Calculated properties

Crystal & Space group & System & Functional & Remark & Average electron effective mass [m_0] \\
\hline
rhombohedral As$_{2}$Te$_{3}$ & - & two-dimensional crystal, thickness of 2 layers & LDA & - & 0.05 \\
BaPtO3 & C2/m & - & mBJ & - & 1.22 \\
Cu$_{3}$VSTe$_{3}$ & R3m, no. 160 & - & SCAN & - & 1.50 \\
4H-AgI & - & two-dimensional crystal, thickness of 2 layers & HISS & - & 0.32 \\
ordered ThTlAuSe$_{2.5}$S$_{0.5}$ & Amm2, no. 38 & - & r2SCAN & - & 0.37 \\
K3InF4 & R3m & - & TASK & doubtful & 1.82 \\
ordered Cd$_{0.25}$Zn$_{0.75}$S$_{0.75}$Se$_{0.25}$ & Cm, no. 8 & - & r²SCAN+SOC & - & 0.17 \\
Rb$_{5}$CuBi$_{2}$ & R$\bar{3}$m, no. 166 & - & r2SCAN & - & 0.16 \\